{"compound": "bare W(110)", "system": "surface W atom (bonded to 10 W, and to C of the adsorbate; level with the adsorbate-free surface's top heavy atom; one of 4 alike) beside reacted CF3 (split into CF (on W) and 2 × F (on W)), coverage 0.88 per nm²", "method": "PBEsol ΔSCF on r2SCAN+rVV10 geometries", "remark": "its lab check passed, but had no case like this; other products may be lower", "W 4f7/2 core-level binding energy (CLBE, Fermi-level reference, aligned to one measured peak) [eV]": 31.17, "XPS chemical shift of W 4f7/2 from the substrate component [eV]": -0.23}